r²SCAN+rVV10 predicts that the reaction Cu(acac)2 → Cu(acac)* + acac* (dissociative adsorption) on uncovered Ru(0001) surface (1.01 nm² slab cell) (remark: crowded by its periodic images; the saddle covers only a later part of the step; the saddle covers only part of the step) has a TS bond length of the shorter of the two Cu–O bonds that are cleaved of 2.01 Å, a TS bond length of the longer of the two Cu–O bonds that are cleaved of 2.48 Å and a lower bound on ν_imag at the transition state of 37 cm-1.